DFT results

orthorhombic ordered NiGe0.5Si0.5 in Pmc21
functional: DFT (r2SCAN)
intrinsic resistivity at 300 K: 10.3 μΩ cm

LaYPt2 in Amm2
functional: DFT (r2SCAN)
intrinsic resistivity at 300 K: 19.2 μΩ cm

Mo2AlC MAX phase in P63/mmc
functional: DFT-PBEsol
intrinsic resistivity at 300 K: 14.7 μΩ cm

TiPt2Ni in I-4m2
functional: DFT (r2SCAN)
intrinsic resistivity at 300 K: 21.4 μΩ cm

hexagonal PtGa in P63/mmc, on the lattice of PtSn
functional: DFT-PBEsol
intrinsic resistivity at 300 K: 15.8 μΩ cm

trigonal ordered Ta0.5Nb0.5WC in P3m1
functional: DFT (r2SCAN)
intrinsic resistivity at 300 K: 12.3 μΩ cm

IrCo2Al3 in Cmmm
functional: DFT (r2SCAN)
intrinsic resistivity at 300 K: 4.6 μΩ cm

trigonal ZrNb3Al2C2 in P3m1
functional: DFT-PBEsol
intrinsic resistivity at 300 K: 28.5 μΩ cm

tetragonal CaPdN in P4/mmm
functional: DFT (r2SCAN)
intrinsic resistivity at 300 K: 6.7 μΩ cm

hexagonal NbRh2 in P63/mmc
functional: DFT-PBEsol
intrinsic resistivity at 300 K: 66.1 μΩ cm

trigonal TaHfInC in P-3m1
functional: DFT-PBEsol
intrinsic resistivity at 300 K: 35.4 μΩ cm

L11 PdPt in R-3m
functional: DFT (r2SCAN)
intrinsic resistivity at 300 K: 9.9 μΩ cm

tetragonal Zr2TiAu in P4/mmm
functional: DFT (r2SCAN)
intrinsic resistivity at 300 K: 63.8 μΩ cm

AuSb in P63/mmc
functional: DFT (r2SCAN)
remark: doubtful: two programs disagree under PBEsol
intrinsic resistivity at 300 K: 16.6 μΩ cm

tetragonal MgTiRu2 in P4/mmm
functional: DFT (r2SCAN)
intrinsic resistivity at 300 K: 15.7 μΩ cm

tetragonal MgZr in P4/nmm
functional: DFT-PBEsol
intrinsic resistivity at 300 K: 21.5 μΩ cm

rhombohedral Zr3C2 in R-3m
functional: DFT (r2SCAN)
intrinsic resistivity at 300 K: 22.1 μΩ cm

orthorhombic Ca2Pt2Cd in Immm
functional: DFT-PBEsol
intrinsic resistivity at 300 K: 10.7 μΩ cm

tetragonal TiMoRu3Co3 in P4mm
functional: DFT (r2SCAN)
intrinsic resistivity at 300 K: 32.1 μΩ cm

SrPtZn in P4/nmm
functional: DFT-PBEsol
intrinsic resistivity at 300 K: 14.4 μΩ cm

hexagonal ordered Ti0.5Zr1.5NbN3 in P-6m2
functional: DFT (r2SCAN)
intrinsic resistivity at 300 K: 55.4 μΩ cm

tetragonal SrScRu2Ge2 in P4mm
functional: DFT (r2SCAN)
intrinsic resistivity at 300 K: 82.0 μΩ cm

Ta2Cu in I4/mcm
functional: DFT-PBEsol
intrinsic resistivity at 300 K: 41.5 μΩ cm

AgCuAl4 in R-3m
functional: DFT (r2SCAN)
intrinsic resistivity at 300 K: 6.1 μΩ cm

tetragonal Ti2PtNiCu2Al2 in P-4m2
functional: DFT (r2SCAN)
intrinsic resistivity at 300 K: 59.9 μΩ cm

rhombohedral Mo3N in R-3c, on the lattice of Ti3N
functional: DFT (r2SCAN)
intrinsic resistivity at 300 K: 53.2 μΩ cm

tetragonal Ru4RhAl5 in P4/mmm
functional: DFT-PBEsol
intrinsic resistivity at 300 K: 8.9 μΩ cm

BaPd in R-3m
functional: DFT-PBEsol
remark: doubtful
intrinsic resistivity at 300 K: 39.3 μΩ cm

orthorhombic TaV2W3 in Amm2
functional: DFT (r2SCAN)
intrinsic resistivity at 300 K: 11.3 μΩ cm

tetragonal RuPtAl2 in P4/mmm
functional: DFT-PBEsol
intrinsic resistivity at 300 K: 3.3 μΩ cm

orthorhombic VMoPtNi in Pmmm
functional: DFT-PBEsol
intrinsic resistivity at 300 K: 19.5 μΩ cm

rhombohedral Ni3InSnSe2 in R-3m
functional: DFT-PBEsol
intrinsic resistivity at 300 K: 36.8 μΩ cm